Calculated properties

DFT (r2SCAN) predicts that an O atom (bonded to 1 In, 1 Ga and 2 Zn; 3.14 Å from the defect) at an O vacancy (charge 0; the missing O was bonded to 1 Ga and 2 Zn; nearest metals Zn at 1.5 Å, Ga at 1.7 Å, Zn at 1.9 Å, Zn at 3.2 Å and Zn at 3.5 Å) in InGaZnO₄ (amorphous, quench rate = 3 K/ps) (remark: not checked against measurements; a learned potential made the glass; with the core hole its sign may differ) has an initial-state O 1s binding-energy shift (relative to its element's mean in the defect-free film) of 0.58 eV and an initial-state O 1s binding-energy shift (relative to the same atom without the defect) of -0.06 eV. r2SCAN+rVV10 with HSE06 band edges gives an interstitial C atom in 2H-WSe₂ (remark: a lower state may be missing; a charge may not be stable) a highest stable charge of 1 e. transition-state theory on HSE06-D3(BJ)//r2SCAN+rVV10 predicts that the reaction O-H* + Ru(EtCp)2 → O-Ru(EtCp)* + EtCpH (Ru(EtCp)2 = bis(ethylcyclopentadienyl)ruthenium) at a full inhibitor layer of tris(dimethylamino)(methyl)silane (bound by SiMe(NMe2)3 + H* → SiC5H15N2* + C2H7N; 0.7 per nm²) on methyl-functionalized amorphous SiO₂ (model of SiOCH) with 2.8 Si-CH₃/nm² and 1.4 OH/nm² (1.45 nm² cell, gas at 10 Pa) (remark: not checked against measurements; one patch of a glass that a learned potential made; the slab may have a lower form; with estimated vibrations) has a Arrhenius activation energy of the reaction from the adsorbed state (250 °C) of 2.51 eV, a log10 of the rate constant of the reaction from the adsorbed state in s⁻¹ (250 °C) of -11.0, a log10 of the reverse rate constant in s⁻¹ (250 °C) of 8.4, a Arrhenius activation energy of desorption of the gaseous product (250 °C) of 1.18 eV, a log10 of the rate constant of desorption of the gaseous product in s⁻¹ (250 °C) of 7.8 and a log10 of the reaction probability per collision (250 °C) of -23.4. RPBE on rescaled r2SCAN geometries predicts that a free-standing 0.75 nm thick (110) film of CoSi2 [Fm-3m] (4 atomic layers, with 5 F atoms/nm² adsorbed in an ordered layer on the top face) (remark: not checked against measurements) has an adsorption energy per F atom (against ½ F2, negative if bound, without zero-point energy) of -3.51 eV. ωB97X-D3(BJ) gives the gas-phase oxygen transfer CoCp(CO) + N2O → CoOCp(CO) + N2 (remark: a species has a lower, rearranged form) a reaction entropy at 298 K and 1 bar of -5.5 J/(mol K) and a zero-point contribution to the reaction enthalpy of -6.2 kJ/mol. r2SCAN+rVV10 gives a surface Hf atom (bonded to 6 O, and to N of the adsorbate; 3.8 Å below the adsorbate-free surface's top heavy atom) beside intact adsorbed benzotriazole on OH-terminated amorphous HfO₂ (6.7 OH nm⁻²) (coverage 0.84 per nm²) (remark: one small patch, and a learned potential made the glass) a shortest bond length Hf-O of 2.01 Å, a longest bond length Hf-O of 2.27 Å and a bond length Hf-N (to the adsorbate) of 2.59 Å. transition-state theory on optB88-vdW//r2SCAN+rVV10 gives GeH4 adsorbed on amorphous Si₃N₄ with surface densities of 4.3 NH₂ and 4.3 NH per nm² (1.16 nm² cell) (remark: not checked against measurements; one patch of a glass that a learned potential made; the slab has a lower form) a Arrhenius activation energy of molecular desorption (250 °C) of 0.29 eV, a log10 of the rate constant of molecular desorption in s⁻¹ (150 °C) of 11.1, a log10 of the rate constant of molecular desorption in s⁻¹ (250 °C) of 11.8, a log10 of the rate constant of molecular desorption in s⁻¹ (350 °C) of 12.2 and a log10 of the rate constant of molecular desorption in s⁻¹ (450 °C) of 12.5. PBEsol + Boltzmann transport with electron-phonon scattering predicts that Ti₂Cd [I4/mmm, no. 139] (remark: the same calculation in r2SCAN missed its lab check on Hall coefficients for a constant mean free path) has an ordinary weak-field Hall coefficient at 295 K (negative if electron-like) (field along a) of 9.81 ×10⁻¹⁰ m³/C, an ordinary weak-field Hall coefficient at 295 K (negative if electron-like) (field along c) of 2.32 ×10⁻¹⁰ m³/C, an ordinary weak-field Hall coefficient at 295 K (negative if electron-like) (averaged over directions) of 7.31 ×10⁻¹⁰ m³/C and a phonon-limited Hall mobility at 295 K (from the means over directions) of 20 cm²/(V s). DFT (r2SCAN) gives the antiphase boundary on (110) in BAs [F-43m] (after sliding sideways from the ideal structure, with 10×10²⁰ free holes per cm³) (remark: not checked against measurements) a fault energy of 306 mJ/m². CCSD(T)//ωB97X-D3(BJ) gives the gas-phase dissociative ionization e⁻ + Zr(vinyl)Cl3 → ZrCl3 + C2H3⁺ + 2 e⁻ (remark: not checked against measurements) a thermochemical threshold energy at 0 K of 12.02 eV. PBEsol ΔSCF on r2SCAN+rVV10 geometries gives a surface Rh atom (bonded to 9 Rh, and to Cl of the adsorbate; level with the adsorbate-free surface's top heavy atom; one of 3 alike) beside the adsorbed product of the step MoO2Cl2 → MoO2Cl* + Cl* on pristine Rh(111) (coverage 1.01 per nm²) (remark: its lab check passed, but had no case like this; the product may have lower forms) a core-level Rh 3d5/2 binding energy (from the Fermi level, calibrated to one measured line) of 306.89 eV and a core-level Rh 3d5/2 binding-energy shift (relative to the substrate's own line) of -0.33 eV. r2SCAN+rVV10 predicts that the reaction SiMe3(NEt2) → C7H18NSi* + H* (by C-H scission; SiMe3(NEt2) = (diethylamino)trimethylsilane) on bare W(110) surface (1.13 nm² cell) has a C-H distance at the transition state (a bond that the reaction breaks) of 1.37 Å, a lower bound on the transition state's imaginary frequency of 895 cm-1 and a zero-point correction to the transition-state energy (relative to the separated reactants) of -0.16 eV. r2SCAN+rVV10 on rescaled PBEsol geometries gives the solute Mn on the (111) surface of Cu [Fm-3m] (unreconstructed, with the B step (close-packed, with a triangular microfacet), on the vicinal (332) surface with terraces 11.7 Å wide, one Mn per 7.6 Å of step, relative to Mn in place of a top-layer Cu atom in the terrace's middle) (remark: not checked against measurements; a single point with large forces left, so relaxing it would change the energy) a site energy (in place of a step-edge Cu atom) of -0.04 eV, a site energy (in place of a top-layer Cu atom at the step's foot) of 0.12 eV, a site energy (attached to the step as an adatom, with the extra Cu atom at the bulk's energy) of 0.28 eV and a site energy (as an adatom on the terrace, with the extra Cu atom at the bulk's energy) of 0.86 eV. optB88-vdW//rev-vdW-DF2 predicts that C₂H₅* + O* → C₂H₄* + OH* on Ni(111) (remark: not checked against measurements) has a reaction energy (each species adsorbed separately) of -0.12 eV. DFT (r2SCAN) predicts that a Si dangling bond (backed by two Si and one Ge, a model of the Pb1 centre) near the interface of SiO₂ on biaxially strained Si₀.₇₅Ge₀.₂₅(001) (in-plane lattice constant of Si) (1.0 Å into the Si0.75Ge0.25 from interface 1, total charge 0, reaction: Si• + H2 → Si-H + H) (remark: one path at one site in one model; the same calculation in HSE06 missed its lab check) has a forward barrier of 1.22 eV, a reverse barrier of 0.08 eV and a reaction energy (final less initial state) of 1.14 eV. scalar-relativistic r2SCAN predicts that the Pd–I pair (neutral atoms, isolated) (lowest electronic state found, the interaction energy over the bare nuclei's repulsion) (remark: not checked against measurements) has a screening function (0.35 Å apart) of 0.0907, a screening function (0.4 Å apart) of 0.0718, a screening function (0.45 Å apart) of 0.0585, a screening function (0.5 Å apart) of 0.0484, a screening function (0.6 Å apart) of 0.0330 and a screening function (0.7 Å apart) of 0.0222. transition-state theory on HSE06-D3(BJ)//r2SCAN+rVV10 gives the reaction Si-H* + SiHCl3 → Si-Cl* + SiH2Cl2 (ligand's swap with surface hydrogen) on H:Si(100)-2×1 with both atoms of every dimer singly terminated (1.18 nm² cell) (remark: not checked against measurements) a log10 of the rate constant of crossing the barrier in s⁻¹ (from the adsorbed state, 300 °C) of -1.2 and a log10 of the rate constant of crossing the barrier in s⁻¹ (from the adsorbed state, 400 °C) of 0.8. a collision-limit estimate on r2SCAN-D4//PBE0-D3(BJ) predicts that the gas-phase reaction CrCl2 → CrCl + Cl (remark: not checked against measurements) has a log10 of an upper bound on the high-pressure rate constant in s⁻¹ (200 °C) of -25.3, a log10 of an upper bound on the high-pressure rate constant in s⁻¹ (300 °C) of -18.2 and a log10 of an upper bound on the high-pressure rate constant in s⁻¹ (400 °C) of -13.1. r2SCAN ΔSCF on r2SCAN+rVV10 geometries predicts that a surface Ru atom (bonded to H and 9 Ru, and to Si of the adsorbate; 0.1 Å above the adsorbate-free surface's top heavy atom; one of 2 alike) beside reacted SiH2(NMe2)2 (split into C4H13N2Si (on Ru) and H (on Ru)) on pristine Ru(0001) (coverage 0.99 per nm²) (remark: its lab check passed, but had no case like this; other products may be lower) has a core-level Ru 3d5/2 binding energy (from the Fermi level, calibrated to one measured line) of 279.62 eV, a core-level Ru 3d5/2 binding-energy shift (relative to the substrate's own line) of -0.37 eV, an initial-state part of the Ru 3d5/2 shift (relative to the substrate's own line) of -0.41 eV and a final-state (screening) part of the Ru 3d5/2 shift (relative to the substrate's own line) of 0.04 eV. DFT (r2SCAN) gives vacancy-assisted Y migration in NiSi [Pnma, no. 62] (on Ni's site, paired with a vacancy of Ni, axes b < a < c) a Bader charge of Y (at the transition state) of 1.58 e, a magnetic moment of Y (at the transition state) of 0.0 μB, a relaxation volume (at the transition state) of 17.9 Å³, a shortest Y-Si distance (at the transition state) of 2.66 Å and a shortest Y-Ni distance (at the transition state) of 3.00 Å. PBE0-D3(BJ) gives the gas-phase reaction Ta(NtBu)(NEt2)3 + NH3 → Ta(NtBu)(NH2)(NEt2)2 + HNEt2 (remark: not checked against measurements; the barrier from the reactants' complex may be much higher) an activation enthalpy at 298 K (one step, from separated reactants) of 27.8 kJ/mol and an activation entropy at 298 K and 1 bar (one step, from separated reactants) of -179 J/(mol K). r2SCAN+rVV10 predicts that polar orthorhombic (Pca21) Hf0.5Zr0.5O2 with Ca on 6.25% of the cation sites and Nb on 12.5% of the cation sites (stress-free, one quasi-random Hf13Zr13Nb4Ca2O64 cell, single domain, axis 1 the long one and 3 along the polarization as counted from fluorite) (remark: not checked against measurements) has an elastic constant C11 of 357 GPa, an elastic constant C22 of 374 GPa, an elastic constant C33 of 359 GPa, an elastic constant C23 of 123 GPa, an elastic constant C13 of 104 GPa and an elastic constant C12 of 137 GPa. r2SCAN on HSE06 geometries predicts that F substituting for O adjacent to a Zn-site vacancy in B4 ZnO (charge 0, spin 1/2, about C1 symmetry, nucleus: O with 3 Zn at 1.89 Å, 3.53 Å from the atom with the most spin) has a quadrupole coupling eQVzz/h of ¹⁷O of 2.66 MHz and a net spin on the atom (in its Voronoi cell) of 0.073 electrons. rev-vdW-DF2 predicts that the reaction BH3* → BH2* + H* on Mo(110) precovered with 1.7 (CH3)3CN per nm² (1.75 nm² cell) (remark: this method missed its lab check on clean surfaces' barriers) has an activation barrier from the adsorbed reactant of 0.33 eV and a reverse activation barrier from the separately adsorbed products of 0.62 eV.